Computed values

corundum (alumina), (Ge<sub>Al</sub> + Ga<sub>Al</sub>) complex, charge 0, spin 1/2, about C3 symmetry, nucleus: Al with 6 O at 1.84 to 1.99 Å, 3.47 Å from the atom with the most spin, mean of 3 alike
functional: r2SCAN on HSE06 geometries
remark: this charge is never the stable one; the isotropic part lacks core polarization
isotropic ²⁷Al hyperfine coupling a: 3.63 MHz
axial ²⁷Al hyperfine coupling b (A∥ = a + 2b): 0.71 MHz

2H-aluminum nitride, (Li<sub>Al</sub> + C<sub>N</sub>) complex, charge 0, spin 1/2, about Cs symmetry, nucleus: Al with 4 N at 1.86 to 2.04 Å, 3.21 Å from the atom with the most spin, mean of 2 alike
functional: r2SCAN on HSE06 geometries
remark: this charge is never the stable one; the isotropic part lacks core polarization
isotropic ²⁷Al hyperfine coupling a: 31.4 MHz
axial ²⁷Al hyperfine coupling b (A∥ = a + 2b): 3.25 MHz